1. zinc-blende SiGe (F-43m), Fe on Si's site, an ordered alloy, charge -2, spin 2, about Td symmetry, nucleus: Fe with 4 Ge at 2.43 Å, part of the defect and with the most spin: PBEsol on HSE06 geometries (remark: transition-metal guests' couplings missed their lab check; a mean over unlike nuclei or directions; the orbital term is left out, and may be large) A$_{iso}$(⁵⁷Fe) -4.27 MHz, anisotropic ⁵⁷Fe hyperfine coupling constant b (A∥ = a + 2b) 0.00 MHz